DFT results

Task: estimate the DFT-r2SCAN result for AuCu₂CoReGe (#12).
Answer: magnetic moment per atom 0.00 μB per atom

Q: What does DFT-r2SCAN give for AlGaCu₂S₄ (#82)?
A: The cell volume per atom is 18.5 Å^3/atom.

Task: estimate the DFT-HSE06 result for V₆NiTe₆ (#189).
Answer: theoretical lowest direct bandgap 1.00 eV

Q: What does r²SCAN+rVV10 give for Mg5Se3S2 (C2/m)?
A: The cell volume per atom is 19.1 Å^3/atom.

Task: estimate the r²SCAN+U result for BaCaVO₉P₂ (#14) (remark: the magnetic order is undecided).
Answer: magnetic moment per atom 0.07 μB per atom

Q: What does DFT-r2SCAN give for monoclinic AlGaO₃ (#12)?
A: The heat of formation is -2.67 eV/atom.

Q: What does DFT-r2SCAN give for Fe2In2Th4GeAsO10 (P4mm)?
A: The crystallographic density D_x is 7.93 g cm⁻³, the cohesive energy E_c is 6.40 eV/atom and the DOS at E_F is 0.053 per eV per atom.

Q: What does DFT-r2SCAN give for Ti₂Si₅ (#115)?
A: The magnetic moment per atom is 0.00 μB per atom.

Task: estimate the DFT-r2SCAN result for Sc₆Si (#4) (remark: the magnetic order is undecided).
Answer: magnetic moment per atom 0.35 μB per atom

Task: estimate the DFT-r2SCAN result for AlMn₃ (001) (#139).
Answer: γ_surf 1.91 J m-2

Task: estimate the DFT-r2SCAN result for Cu2MoO5 (C2/c).
Answer: maximum on-site magnetic moment 0.60 μB, magnetization 0.00 T and E(lowest non-FM order) − E(FM) -34 meV per magnetic atom

Task: estimate the DFT-r2SCAN result for SnFeNi₂ (111) (#225).
Answer: γ_surf 1.68 J m-2